* amorphous-phase Al2O3, θ(F) = 7.2 nm⁻², reaction AlH* + F* + H2(g) → AlH2* + HF(g) at a top Al atom (originally bonded to 2 O and 2 F), in-plane supercell area: 1.11 nm2: rev-vdW-DF2//r2SCAN+rVV10 (remark: not checked against measurements; a state may be metastable; one patch of a glass that a learned potential made; the surface is metastable, as it has a lower form) ΔE_uptake of the ligand 2.06 eV
* the reaction Ti(Cp)* + H* → Ti* + CpH* on Si-terminated TiSi(210) (axes b < c < a): harmonic transition-state theory on r2SCAN+rVV10//rev-vdW-DF2 (remark: the same calculation in rev-vdW-DF2 missed its lab check on barriers; a lower minimum lies just before the saddle; only an estimate, as no saddle converged) log10(kf/s⁻¹) at 200 °C, per site at unit coverages -19.4, log10(kf/s⁻¹) at 300 °C, per site at unit coverages -13.6, log10(kf/s⁻¹) at 400 °C, per site at unit coverages -9.5
* amorphous 2:1:1 indium-gallium-zinc oxide, O atom (bonded to 2 In and 1 Ga; 2.94 Å from the defect) at an O vacancy holding two H (charge 0; as two H on metals; the missing O was bonded to 4 In; nearest metals In at 1.9 Å, In at 2.4 Å, In at 2.6 Å, In at 3.5 Å and In at 3.6 Å): r2SCAN meta-GGA (remark: not checked against measurements; a learned potential made the glass; includes a lasting rearrangement of the glass; with the core hole its sign may differ) initial-state chemical shift of the O 1s binding energy from its mean in the defect-free film 0.02 eV, initial-state oxygen 1s core-electron binding energy minus that of the same atom without the defect 0.03 eV
* the gas-phase ion-pair formation e⁻ + C2H5I → CH2ICH2⁺ (rearranged) + H⁻ + e⁻, parent molecule: iodoethane: ωB97M-V//ωB97X-D3(BJ) (remark: not checked against measurements) 0 K thermochemical threshold energy 10.62 eV
* clean (100)-oriented TiN surface, MoO2Cl2 adsorbed on a full inhibitor layer of HCOOH (bound by HCOOH → CHO2* + ½ H2; 5.6 per nm²), less one molecule per cell,, 1.78 nm² periodic slab model: transition-state theory on rev-vdW-DF2//r2SCAN+rVV10 (remark: not checked against measurements; with estimated vibrations) Arrhenius desorption activation energy of the intact molecule at 400 °C 1.52 eV, base-10 logarithm of the rate constant for desorption of the intact molecule in s⁻¹ at 250 °C 4.4, base-10 logarithm of the rate constant for desorption of the intact molecule in s⁻¹ at 400 °C 7.7, base-10 logarithm of the rate constant for desorption of the intact molecule in s⁻¹ at 550 °C 9.8
* amorphous 3:1:2 indium-gallium-zinc oxide, In atom (neighbours O at 2.06, 2.12, 2.16 and 2.18 Å; H at 1.87 Å; nearest metal Zn at 3.08 Å; 1.87 Å from the defect) at an O vacancy holding one H (charge +1; as H on metal; the missing O was bonded to 3 In; nearest metals In at 2.1 Å, In at 2.2 Å, In at 2.6 Å, Zn at 3.3 Å and Zn at 3.5 Å): r2SCAN meta-GGA (remark: not checked against measurements; a learned potential made the glass; without the cell's charged background, about 0.2 eV higher per unit of positive charge; with the core hole its sign may differ) initial-state chemical shift of the In 1s binding energy from its mean in the defect-free film 0.10 eV, initial-state indium 1s core-electron binding energy minus that of the same atom without the defect 0.24 eV
* HfCp2Cl2 adsorbed on amorphous SiO2 with 4.1 Si-CH3 per nm², coverage 0.69 per nm², intact: r2SCAN+rVV10 (remark: one small patch, and a learned potential made the glass) shortest adsorbate-surface H(ads)···O(surf) contact (non-bonded) 2.39 angstrom, largest change in Hf-Cl bond length on adsorption 0.019 angstrom, largest change in Hf-C bond length on adsorption -0.014 angstrom
* electron-induced cleavage of a free TeCl(NH2) molecule into neutral TeCl, the NH2⁺ fragment ion and 2 outgoing electrons: CCSD(T)//ωB97X-D3(BJ) (remark: not checked against measurements) 0 K thermochemical threshold energy 13.48 eV